r2SCAN+rVV10//rev-vdW-DF2 gives SiCl2(CH3)2(ads) → SiCl2CH3(ads) + CH3(ads) on Ru(0001) (remark: not checked against measurements) a ΔrE for separately adsorbed species of -1.53 eV.
harmonic transition-state theory on optB88-vdW//rev-vdW-DF2 predicts that the reaction Ir(MeCp)(chd)* + H* → Ir(chd)* + MeCpH* on Ir(211) (MeCpH: 1-methylcyclopentadiene, chd: 1,3-cyclohexadiene) (remark: the same calculation in rev-vdW-DF2 missed its lab check on barriers; the saddle is only one stage's, and another may be higher; DFT didn't follow the whole path) has a log10 of the site-normalized forward rate constant in s⁻¹ at unit coverages, 200 °C of -11.4, a log10 of the site-normalized forward rate constant in s⁻¹ at unit coverages, 300 °C of -7.2, a log10 of the site-normalized forward rate constant in s⁻¹ at unit coverages, 400 °C of -4.3 and a log10 kb (s⁻¹ per site, unit coverages) at 300 °C of -16.2.
r2SCAN + T-matrix and Boltzmann transport predicts that a Ti interstitial in 3C-SiC (q = +4, defect density 1×10²⁰ cm⁻³, RTA at 300 K, without phonon-carrier scattering) (remark: this method missed its lab check on dopants that give free carriers; the defect's scattering is probably a little low; may not be converged in the phonon mesh) has a 50% accumulation frequency of the lattice thermal conductivity of 2.1 THz and a phonon MFP Λ at κ_cum/κL = 50% of 2600 nm.
transition-state theory on rev-vdW-DF2//r2SCAN+rVV10 predicts that an inhibitor layer of pyridine (bound by pyridine → pyridine*) on amorphous HfO2 film surface with an areal OH density of 6.7/nm² (A = 1.19 nm², θ = 0.8 molecules nm⁻²) (remark: r2SCAN+rVV10 missed its lab check on layers' densities and losses; one patch of a glass that a learned potential made; this layer may not form) has a base-10 logarithm of the rate constant for desorption of the intact molecule in s⁻¹ at 150 °C of 4.3, a base-10 logarithm of the rate constant for desorption of the intact molecule in s⁻¹ at 250 °C of 6.8, a base-10 logarithm of the rate constant for desorption of the intact molecule in s⁻¹ at 350 °C of 8.4 and a base-10 logarithm of the rate constant for desorption of the intact molecule in s⁻¹ at 450 °C of 9.6.